Calculated properties

formula, case, theory, result
"1,3-dimethylimidazol-2-ylidene adsorbed on hydroxylated monoclinic HfO2(-111), with 2.3 terminal OH and 2.3 bridging OH per nm²", "intact molecule, surface coverage 0.76 nm^-2", r2SCAN+rVV10, shortest adsorbate–surface C–Hf distance 2.49 angstrom; largest adsorption-induced change in C-N bond length 0.012 angstrom
CH2CNH on the mixed hafnium/nitrogen-terminated HfN (100) surface, -, rev-vdW-DF2, "shortest C-Hf distance (adsorbate C, surface Hf) 2.34 angstrom; shortest N-Hf distance (adsorbate N, surface Hf) 2.24 angstrom; longest C–H bond in the adsorbed species 1.11 angstrom; carbon–carbon bond length in the adsorbate 1.44 angstrom; C-N bond length of the adsorbed species 1.36 angstrom; N-H bond length of the adsorbed species 1.04 angstrom"